Ti2N (No. 136), interstitial sulfur diffusion, kick-out configuration with S in place of N at the energy minimum, taken at the highest saddle for 3D migration, with 6 Ti and 1 N around S and host N away from the lattice positions by r2SCAN → QTAIM atomic charge q(S) -1.59 e, QTAIM atomic basin volume of S 17.9 Å^3
sphalerite (ZnS), V_Zn–V_Zn, net charge -2 e by r2SCAN → q_Bader(S) for one atom 3.9 Å from the defect center -0.90 e, mean Bader charge on 2 Zn atoms at 4.2 Å from the defect centre 0.92 e, mean Bader charge on 2 Zn atoms at 4.9 Å from the defect centre 0.93 e, mean Bader charge on 2 Zn atoms at 5.0 Å from the defect centre 0.93 e, q_Bader(Zn) for one atom 5.6 Å from the defect center 0.93 e, q_Bader(Zn) for one atom 6.0 Å from the defect center 0.91 e
MoN (No. 62), point defect S_i, a further low-energy defect structure, host N dislodged to an off-lattice position by S taking its site, 6 Mo and 6 N around the S atom, which lies 0.06 Å from the closest ideal N site by r2SCAN → QTAIM atomic charge q(S) -1.05 e, QTAIM atomic basin volume of S 13.7 Å^3
m-HfO2, S_O–Al_Hf, charge +3, on the O site with 3 Hf at 2.04 to 2.14 Å, atom: S with 2 O at 1.57 to 1.61 Å, 1 Al at 2.30 Å and 2 Hf at 2.68 to 3.32 Å, part of the defect by r2SCAN → ground-state Bader charge of S 1.14 e
Pt (No. 225), point defect S_i, alternative low-energy site, S coordinated by 6 Pt, 1.97 Å from the nearest ideal Pt position by r2SCAN (remark: run without spin, though r2SCAN would give the crystal moments) → QTAIM atomic charge q(S) 0.07 e, QTAIM atomic basin volume of S 9.5 Å^3
additional S atom in a-Ta2N, one supercell, lowest-energy site, neighbors Ta 2.57, Ta 2.57, Ta 2.58, Ta 2.62, Ta 2.66, Ta 2.66 Å by r2SCAN (remark: a most stable site has a host atom moved to another place, and a lower one may have been missed; a learned potential made the glass) → atoms-in-molecules (AIM) net charge on the S atom -1.30 e, estimated partial volume per S atom 11.1 Å^3, maximum host-atom displacement d_max (found for tantalum) 2.89 angstrom